First-principles data

Calculations on FeRuSi4 (P4/mmm) (1 + 1 superlattice) with DFT-PBEsol yield a density of states within about 0.4 eV of the Fermi level of 0.352 states/eV per atom.